DFT results

BaMn(PO4)2 [P-3]
functional: r2SCAN+U
volume: 12.7 Å³/atom